1. N substituting for O, with H added, near the a-Al2O3/a-InGaZn4O7 interface, 0.3 Å from interface 1 on the amorphous Al2O3 side: TASK (remark: one site in one model; one charge is only metastable; the glass itself may hold the carrier; the same calculation in HSE06 missed its lab check) transition level above valence band of amorphous InGaZn4O7 (+2/+1) -0.20 eV
2. N on O's site near the interface of amorphous HfO2 on amorphous InGaZn4O7, 0.2 Å into the amorphous InGaZn4O7 from interface 2, at a site bonded to 2 Hf + 1 Zn: TASK (remark: one site in one model; a metastable level in HSE06; the glass itself may hold the carrier; includes a wider rearrangement of the stack; not converged with the cell's size; the same calculation in HSE06 missed its lab check) transition level above valence band of amorphous InGaZn4O7 (+3/+2) 1.65 eV